According to DFT-PBEsol, Au5Ta(10-10) (P-62m, No. 189) (4.3 Å thick film) has a DOS near EF (about ±0.2 eV) of 1.240 states/eV per atom.
According to DFT (r2SCAN), BiZr8 (I4/mmm, No. 139) has a DOS near EF (about ±0.2 eV) of 1.075 states/eV per atom.
According to DFT (r2SCAN), a neutral aluminum monovacancy (VAl) (next to 4 Al, 2 Cu, 6 Ni and 2 Ti) in Al2CuNi2Ti (Amm2, No. 38) (supercell of 24 atoms) has a mean outward relaxation of the nearest neighbours around the defect of 0.006 Å and a maximum host-atom displacement of 0.443 Å.
At the DFT-PBEsol level, CoCdOS(101) (P4/nmm, No. 129) (10.2 Å thick film) shows a net spin moment of 0.75 μB/atom.
According to LAK, AlB7Sb8 (Imm2, No. 44) (remark: doubtful: it includes the strain energy of another functional's geometry) has an E_form of 0.48 eV atom⁻¹.
At the optB88-vdW level, Tl2HfSe3 (P21/m) shows a computed direct gap Eg,dir of 0.606 eV.
According to r2SCAN+SOC, Mg substituting for Sc in ScHfSb (P4/nmm) (1 in 8) has a DOS near EF (about ±0.4 eV) of 0.681 states/eV per atom.
At the HSE06+D3 level, a sheet of YFBr2 (P63/mmc) (3 layers) shows a cleavage energy Ecl of 0.16 J m⁻².